DFT results

Compound; Space group; Theory; Result
orthorhombic BaLu2O4; Pnma; a photovoltaic cell's simulation (drift-diffusion, with HSE06's gap and AMSET on r2SCAN's bands); PCE under a 638 nm laser 0.00 %
trigonal MgBeO2; P3_121; DFT (r2SCAN); net magnetic moment μ 0.00 μB/atom